DFT results

Si, bismuth–vacancy defect pair (Bi_Si–v_Si), charge 0, spin 1/2, about Cs symmetry, nucleus: Si with 4 Si at 2.36 Å, 3.84 Å from the atom with the most spin, mean of 2 alike by PBEsol on HSE06 geometries (remark: the ground state is unsure; may be spin-contaminated; the isotropic part lacks core polarization) → isotropic hyperfine constant a(²⁹Si) -16.5 MHz, ²⁹Si dipolar hyperfine coupling T (A∥ = a_iso + 2T) -2.64 MHz
H2(ads) → 2 H(ads) on Al-terminated RuAl(100), I precoverage 5.6 nm⁻², 1.07 nm² cell by harmonic transition-state theory on optB88-vdW//rev-vdW-DF2 (remark: the same calculation in rev-vdW-DF2 missed its lab check on clean surfaces' barriers; a stray imaginary mode, so a lower structure may lie near) → log10 of the forward rate coefficient in s⁻¹ at 200 °C -0.3, log10 of the forward rate coefficient in s⁻¹ at 300 °C 1.4, log10 of the forward rate coefficient in s⁻¹ at 400 °C 2.5
clean TiN(100) surface, Ti atom (in Cl3Ti; bonded to 3 Cl, and to N and Ti of the surface) of the adsorbed product of the step TiCl4 → TiCl3* + Cl*, coverage 0.86 per nm² by r²SCAN ΔSCF on r²SCAN+rVV10 geometries (remark: its lab check passed, but had no case like this; not fully relaxed in its magnetic state; the product may have lower forms; may include a change of magnetic state; less sure for a transition metal in a compound) → Ti 2p3/2 chemical shift referenced to the substrate's own Ti 2p3/2 line -1.03 eV, relaxation contribution to the Ti 2p3/2 chemical shift with respect to the substrate peak -1.14 eV
the reaction Ru(tmm)(CO)3(g) + 6 O2(g) → Ru(s) + 5 CO2(g) + 2 CO(g) + 3 H2O(g), tmm: trimethylenemethane by ωB97M-V with measured sublimation enthalpies (remark: this method missed its lab check) → ΔH_rxn(298 K) -26.08 eV
aminated monoclinic HfO2(001) slab with 3.8 NH2 and 3.8 OH per nm², both in bridge sites, C atom (in C5HF6O2; bonded to H and 2 C) of reacted hexafluoroacetylacetone (enol) (split into C5HF6O2 (on Hf) and H (on O)), coverage 0.95 per nm² by HSE06 ΔSCF on r²SCAN+rVV10 geometries (remark: its lab check passed, but had no case like this; the surface is metastable, as it has a lower form; other products may be lower) → C 1s binding energy (referenced to the vacuum level of the adsorbate-free surface, calibrated to one measured line) 289.29 eV
ferroelectric TaLiO3 (R3c, no. 161), hafnium-for-tantalum substitution (Hf_Ta) by HSE06 (remark: spin-orbit coupling matters here, and is left out; less sure for a partly filled d or f shell; the carriers may be the host's own; a charge may not be stable; the host's gap is unsure) → E(+/3+) - E_VBM 1.07 eV, E_CBM - E(+/3+) 4.36 eV
MgO, lithium–vacancy defect pair (Li_Mg–v_Mg), charge 0, spin 1/2, about C2v symmetry, nucleus: O with 1 O at 1.33 Å, 1 Li at 2.07 Å and 2 Mg at 2.32 Å, with the most spin, mean of 2 alike by PBEsol on HSE06 geometries → ¹⁷O isotropic hyperfine coupling constant -22.5 MHz, uniaxial hyperfine constant b of the oxygen-17 nucleus (A∥ = a + 2b) -71.6 MHz, spin-up minus spin-down electron count in the atom's Voronoi cell 0.417 electrons
gallium dangling bond back-bonded to three nitrogen atoms near the interface of SiO2 on polar Al0.25Ga0.75N faces, 0.6 Å into the Al0.25Ga0.75N from interface 1, the metal face, (0001), of Al0.25Ga0.75N against SiO2, total charge 0, reaction: among the atoms of Ga• + HF, a step that breaks F-H and forms Al-F and O-H by RPBE (remark: one path at one site in one model; an end point may not be fully relaxed; the path dips below its end; not checked against measurements) → EFS − E(DB⁰) − E(HF, gas) -1.00 eV